Within GGA-PBEsol, the (100) surface of Au9Sn in C2/m (18.6 Å film) is found to have an average nearest-neighbor distance ⟨dNN⟩ of 2.803 angstrom, a slab thickness between the outermost nuclei of 17.53 angstrom and a shortest interatomic distance of 2.709 angstrom.
A neutral Nb monovacancy in ordered Ta0.75Nb0.25P in No. 44 (32-atom cell) was studied in r²SCAN+SOC, where its mean density of states in a window of roughly ±0.4 eV centred on EF equals 0.327 states/eV per atom.
Within GGA-PBEsol, a Nb-on-Co substitution in VCo3 in No. 221 (4.17% Nb) is found to have a mean density of states in a window of roughly ±0.4 eV centred on EF of 1.045 states/eV per atom.
Within HISS+SOC, a freestanding sheet of ordered Hf0.25Zr0.75Se2 in No. 166 (2 layers) is found to have a calculated minimum direct band gap of 1.165 eV and a harmonic mean of the directional hole effective masses of 0.187 m0.
A (100)-oriented film of CsAgBr2 (about 10 Å thick, with Au for the outermost Ag) was studied in GGA-PBEsol, where its average nearest-neighbor distance ⟨dNN⟩ equals 2.778 angstrom and its thickness between the outermost atoms equals 8.683 angstrom.
a RuAl2(010) slab in No. 70 (8.0 Å film) was studied in HSE03 (remark: doubtful: it includes the strain energy of another functional's geometry), where its γ_surf equals 2.65 J/m2.
Within r²SCAN+rVV10, a Li-on-Ni substitution in Ru2PtNiAl4 in No. 123 (1 in 4) is found to have an energy of substitution of 0.97 eV.
Within HSE, YAu6Al in No. 12 is found to have a mean density of states in a window of roughly ±0.2 eV centred on EF of 0.236 states/eV per atom.
a Ti2Ge(101) slab in No. 140 (11.7 Å film) was studied in r²SCAN, where its mean density of states in a window of roughly ±0.2 eV centred on EF equals 0.657 states/eV per atom.
Within optB86b-vdW, a neutral Ti monovacancy in Ti6Ir7Al16 in No. 225 (29-atom cell, from the pure elements) (remark: doubtful: it includes the strain energy of another functional's geometry) is found to have an energy of formation of 2.52 eV.
an anticotunnite Mg2Si(001) slab (12.0 Å film) was studied in r²SCAN, where its work function equals 3.54 eV.
Within optB88-vdW, a freestanding sheet of Hf2Pt2S3Se5 in No. 8 (1 layer) (remark: doubtful) is found to have an electron affinity (EA) of 5.02 eV.
Ag2Cu3Al2 in C2/m was studied in GGA-PBEsol, where its heat of formation equals -0.14 eV per atom.
The (100) surface of Pd4Au4Ag in I4/mmm (16.9 Å film) was studied in rev-vdW-DF2, where its work function equals 5.32 eV.
Within r²SCAN+rVV10, the (110) surface of Sc5Co4Pd in P4/mmm (8.7 Å film) is found to have a work function of 3.98 eV.
Within SCAN+rVV10, an Ag2CdSiS4(100) slab in No. 121 (11.0 Å film) is found to have an ionization potential of 6.37 eV.